Computed values

With the study of a defect (r²SCAN, against HSE06's band edges), we obtain for a nitrogen dopant on an oxygen site (NO) in thorite (ThSiO$_4$) an E$_f$(defect) at E$_F$ = (E$_V$ + E$_C$)/2 for the most favorable chemical potentials of 1.64 eV.

With the study of a defect (r²SCAN, against HSE06's band edges), we obtain for a phosphorus dopant on a sulfur site (PS) in LuAuS$_2$ (No. 166) an E$_f$(defect) at E$_F$ = (E$_V$ + E$_C$)/2 for the most favorable chemical potentials of 2.18 eV.

Calculations on Te on I's site in ZnI2 (I41/acd) with the study of a defect (r²SCAN+rVV10, against HSE06's band edges) yield an E$_f$(defect) at E$_F$ = (E$_V$ + E$_C$)/2 for the most favorable chemical potentials of 1.29 eV.

Calculations on hydrogen at an interstitial site (H$_\text{i}$) in Ag$_2$HgSiTe$_3$Se (No. 8) with the study of a defect (r²SCAN+rVV10, against HSE06's band edges) yield an E$_f$(defect) at E$_F$ = (E$_V$ + E$_C$)/2 for the most favorable chemical potentials of 1.41 eV.

Calculations on gold at an interstitial site (Au$_\text{i}$) in BaBeO$_2$ (No. 63) with the study of a defect (r²SCAN, against HSE06's band edges) yield an E$_f$(defect) at E$_F$ = (E$_V$ + E$_C$)/2 for the most favorable chemical potentials of 1.27 eV and an E$_f$(Au_i) at E$_F$ = E$_{VBM}$ + E$_g$/2 with μ_Au at its elemental value of 1.27 eV.

With the study of a defect (r²SCAN+rVV10, against HSE06's band edges), we obtain for interstitial H in Mg3AsI3 (P-3m1) an E$_f$(defect) at E$_F$ = (E$_V$ + E$_C$)/2 for the most favorable chemical potentials of 1.73 eV.

With the study of a defect (r²SCAN, against HSE06's band edges, with one trapped carrier's self-interaction removed), we obtain for a phosphorus dopant on a sulfur site (PS) in AgCd$_2$GaS$_4$ (No. 31) an E$_f$(defect) at E$_F$ = (E$_V$ + E$_C$)/2 for the most favorable chemical potentials of 1.40 eV.

Calculations on hydrogen at an interstitial site (H$_\text{i}$) in GaAlSb$_2$ (No. 122) with the study of a defect (r²SCAN+rVV10, against HSE06's band edges) yield an E$_f$(defect) at E$_F$ = (E$_V$ + E$_C$)/2 for the most favorable chemical potentials of 1.57 eV.

With the study of a defect (r²SCAN, against HSE06's band edges), we obtain for hydrogen at an interstitial site (H$_\text{i}$) in Ag$_3$TaTe$_4$ (No. 215) an E$_f$(defect) at E$_F$ = (E$_V$ + E$_C$)/2 for the most favorable chemical potentials of 1.82 eV.

Calculations on hydrogen at an interstitial site (H$_\text{i}$) in Si$_4$TeBr$_6$ (No. 82) with the study of a defect (r²SCAN+rVV10, against HSE06's band edges) yield an E$_f$(defect) at E$_F$ = (E$_V$ + E$_C$)/2 for the most favorable chemical potentials of 1.74 eV.

Calculations on a lithium dopant on a magnesium site (LiMg) in Mg$_3$HgSe$_4$ (No. 215) with the study of a defect (r²SCAN+rVV10, against HSE06's band edges, with one trapped carrier's self-interaction removed) yield an E$_f$(defect) at E$_F$ = (E$_V$ + E$_C$)/2 for the most favorable chemical potentials of 0.47 eV.

With the study of a defect (r²SCAN, against HSE06's band edges), we obtain for interstitial Au in Zn3Ta2O8 (C2/c) an E$_f$(defect) at E$_F$ = (E$_V$ + E$_C$)/2 for the most favorable chemical potentials of 2.80 eV and an E$_f$(Au_i) at E$_F$ = E$_{VBM}$ + E$_g$/2 with μ_Au at its elemental value of 2.80 eV.